{"formula": "beta-trisilicon tetranitride", "case": "Zn substituting for Si, total magnetization (μB): 2 for q = 0, 1 for q = -1", "xc": "DD-r²SCAN", "remark": "from an extrapolated curve; such values missed their lab check", "E_rel (q = 0, from the q = -1 geometry) [eV]": 0.72, "HR factor, q = 0, starting at the q = -1 geometry": 11}
{"formula": "baddeleyite-type hafnium dioxide", "case": "W substituting for Hf, total magnetization (μB): 0 for q = +2, 1 for q = +1", "xc": "r²SCAN", "remark": "such values missed their lab check", "E_rel (q = +2, from the q = +1 geometry) [eV]": 0.83, "HR factor, q = +2, starting at the q = +1 geometry": 15, "energy of the effective phonon mode at charge +2, 1D configuration coordinate for the +2/+1 transition [meV]": 45, "E_rel (q = +1, from the q = +2 geometry) [eV]": 0.86, "HR factor, q = +1, starting at the q = +2 geometry": 16, "energy of the effective phonon mode at charge +1, 1D configuration coordinate for the +2/+1 transition [meV]": 45}